First-principles data

Crystal  System  Functional  Length of the N-C bond before it breaks [Å]
otherwise H-terminated InN(000-1)  reaction CH3* → CH3(g) (desorption of a radical) at a surface N atom, H on 3 of every 4 surface atoms, including a neighbouring N, 1.30 nm² slab cell  r2SCAN+rVV10  1.49